Calculated properties

| Formula | Space group | Case | Functional | Remark | Result |
|---|---|---|---|---|---|
| Fe2Co2Ni5Au3 | Cm | - | HSE06 | doubtful: it includes the strain energy of another functional's geometry | mixing energy relative to FeCoNi4 and FeCoAu4 in the Amm2 structure 37.32 meV/atom |
| Sc5In2Al (100) | I4/mmm, #139 | 4.5 Å thick film | r2SCAN | - | density of electronic states g(E) within roughly 0.2 eV on either side of the Fermi level 1.118 states/eV per atom |
| Zr3Co2Ga4 (110) | C2/m, #12 | 14.9 Å thick film | BEEF-vdW | - | WF 4.13 eV |
| Hf2TiCrN4 (100) | I-4m2, #119 | 8.8 Å thick film | PBEsol+DMFT | - | largest screened d-shell local moment in the paramagnetic phase 3.931 μ_B; largest instantaneous d-shell magnetic moment 4.055 μ_B |